{"compound": "La-Au-Al compound LaAuAl", "space_group": "C2/m", "method": "HSE06", "remark": "doubtful: it includes the strain energy of another functional's geometry", "heat of formation [eV per atom]": -0.70}
{"compound": "Hf2CS", "space_group": "R-3m", "method": "PBEsol", "bulk modulus [GPa]": 178}
{"compound": "silver bismuth tungstate", "space_group": "P1̄", "method": "HSEsol", "calculated band gap [eV]": 2.80}
{"compound": "gallium aluminum phosphide Ga₂AlP₃", "space_group": "P3m1", "system": "under biaxial strain of +2% in the (0001) plane", "method": "r2SCAN0", "calculated direct gap Eg,dir [eV]": 3.255}